Simulation summary

TiTa2W5 [Pm, No. 6] / EAM (force field) / lowest q = 0 optical phonon frequency ν_opt (minus sign if imaginary): 99.52 1/cm
SiSn [F-43m], +1.5% biaxial strain in the (111) plane / r²SCAN / lowest q = 0 optical phonon frequency ν_opt (minus sign if imaginary): 338.2 1/cm